* amorphous InGaZnO4, Zn atom (bonded to 4 O; 3.89 Å from the defect) at an O vacancy holding two H (charge 0; as two H on metals; the missing O was bonded to 2 Ga and 1 Zn; nearest metals Ga at 1.7 Å, Ga at 1.9 Å, Zn at 2.0 Å, Zn at 3.8 Å and In at 3.9 Å): HSE06 on r2SCAN geometries (remark: such values missed their lab check; a learned potential made the glass) zinc-67 quadrupolar coupling C_Q 17.1 MHz